DFT results

| Crystal | Symmetry | Theory | Calculated band gap [eV] |
|---|---|---|---|
| Bi2 Ca1 Mg2 | P-3m1 | HSE06 | 1.06 |